| compound | symmetry | case | functional | remark | theoretical smallest direct gap [eV] | experimental value |
|---|---|---|---|---|---|---|
| YGa4AlAs6 | P3m1 | - | HSE06 | - | 1.259 | - |
| LuSi2TaO8 | I-4 | on the lattice of LaSi2TaO8 | PBE0 | - | 5.783 | - |
| Si5C4Ge | I-4 | - | HSE06 | - | 1.761 | - |
| Mg2ZnP2 | P3m1 | on the lattice of Mg2ZnAs2 | HSE06 | - | 1.772 | - |
| Sc2Se3 | P21/m | - | SCAN+rVV10 | - | 1.315 | Sc2Se3 (Fddd): band gap 2.13 eV |
| arsenopyrite-type IrN2 | - | -1.2% biaxial strain in the (010) plane | LDA | - | 1.073 | - |
| ZrTeH2 | R-3m | - | rVV10 | doubtful: the gap is so narrow that the bands may be crossed or inverted | 0.364 | - |
| Bi3S3O2 | I4/mmm | +3% uniaxial strain along [100] | r2SCAN+D3(BJ)-ATM | - | 0.319 | - |
| Na2Bi2O2SSe | P4mm | - | LDA | - | 1.302 | - |
| CaCu2S2 | P-3m1 | - | HSE06 | - | 2.376 | - |
| Cd2HgO3 | R-3m | - | HSE06 | - | 1.541 | - |
| ScInAlN3 | P3m1 | - | DD-PBE0 | - | 3.144 | - |